First-principles data

r2SCAN gives ErAl2Ge2 (space group P-3m1) a formation energy from the elements of -0.5 eV/atom. r2SCAN with spin–orbit coupling predicts that Ni2In-type CaH2 (space group P63/mmc) has an energy separation of the spin-split valence bands of 0.00 meV, a valence-band spin-splitting strength α_v of 0.00 eV Å, a magnitude of the conduction-band spin splitting of 0.00 meV and a conduction-band spin-splitting coefficient α of 0.00 eV Å. r2SCAN gives Rh₅AuAl₄ (space group P4/mmm, No. 123) an electronic DOS at the Fermi energy of 0.30 per eV per atom. r2SCAN predicts that MnCoNiIn (space group F4̄3m, No. 216) has an occupation n_3d per Mn atom of 5.6, a normalized first moment of the occupied Mn 3d projected density of states about E_F of -2.50 eV, an occupation n_3d per Co atom of 7.9, a normalized first moment of the occupied Co 3d projected density of states about E_F of -1.83 eV, an occupation n_3d per Ni atom of 8.9 and a normalized first moment of the occupied Ni 3d projected density of states about E_F of -1.92 eV. r2SCAN predicts that Mg₂Zr₂Pt₃ (space group R3m, No. 160) has a nearest-neighbour bond length d(Zr–Pt) of 2.71 angstrom and a nearest-neighbour bond length d(Mg–Pt) of 2.75 angstrom. r2SCAN gives Zr4AuInN2 (space group P-6m2) a real part ε_1 of the complex permittivity for 633 nm light of -3.5 and an ε_2 at 633 nm of 19. r2SCAN predicts that TiPH (space group P6̄m2, No. 187) has a nearest-neighbour bond length d(Ti–H) of 1.93 angstrom and a nearest-neighbour bond length d(Ti–P) of 2.54 angstrom. r2SCAN+rVV10 gives C₄H₁₂Cl₄N₂Pt (space group Cmce, No. 64) a formation energy from the elements of -0.4 eV/atom. r2SCAN gives Ti₄Mo₃Pt (space group Pmmm, No. 47) a mean atomic volume of 16 Å³ per atom. r2SCAN predicts that the 119Sn Mössbauer resonance in Sc₄InSnN₂ (space group P6̄m2, No. 187) has an isomeric shift of Sn referred to CaSnO₃ or SnO₂ of 2.13 mm/s, a tin quadrupole splitting Δ of 2.75 mm/s, a principal component of the electric field gradient at the tin site of -33.2 ×10²¹ V/m² and a η of the EFG at Sn of 0.00. r2SCAN+U+rVV10 predicts that HgCrBr₃ (space group R3̄, No. 148) has a nearest-neighbour bond length d(Cr–Br) of 2.51 angstrom and a distance between nearest mercury atoms of 3.64 angstrom. r2SCAN gives YbSn (space group P4/mmm, No. 123) an average Bader volume of Yb of 18.1 Å³ and an average Bader volume of Sn of 34.7 Å³. r2SCAN+rVV10 predicts that Rb₃U₂PuTe₆ (space group C2/m, No. 12) has a m_e* along b of 0.69 m_0. r2SCAN+rVV10 gives Ca4YSe5 (space group I4/m) an interband ε_2 at 0.5 eV of 0.54, an interband ε_2 at 0.75 eV of 2.5, an interband ε_2 at 1 eV of 1.2, an interband ε_2 at 1.25 eV of 0.70, an interband ε_2 at 1.5 eV of 0.46 and an interband ε_2 at 2 eV of 0.19. r2SCAN predicts that Hf₅Fe₄Ni (space group P4/mmm, No. 123) has an electronic DOS at the Fermi energy of 0.43 per eV per atom. r2SCAN+rVV10 gives LiAuI4 (space group P21/c) a stiffness coefficient c46 of 3.0 GPa.